First-principles data

| Compound | System | Theory | Remark | Hf 4f7/2 chemical shift referenced to the substrate's own Hf 4f7/2 line [eV] | Hf 4f7/2 XPS shift due to initial-state effects, measured from the substrate's own peak [eV] | Hf 4f7/2 final-state shift vs. the substrate line [eV] |
|---|---|---|---|---|---|---|
| a-HfO₂ (6.7 F/nm²) | surface Hf atom (bonded to 5 O and F, and to F of the adsorbate; 3.2 Å below the adsorbate-free surface's top heavy atom) beside reacted F2 (split into 2 × F (on Hf)), coverage 0.84 per nm² | r2SCAN ΔSCF on r2SCAN+rVV10 geometries | its lab check passed, but had no case like this; one small patch, and a learned potential made the glass; the surface is metastable, as it has a lower form; other products may be lower; less sure for a transition metal in a compound | 0.35 | 0.07 | 0.28 |